Simulation summary

With DFT-PBEsol, we obtain for Gd3YSc4O12 (space group Pm) an average distance between Gd and its 8 nearest neighbours of 2.495 Å and an average distance between Y and its 8 nearest neighbours of 2.471 Å.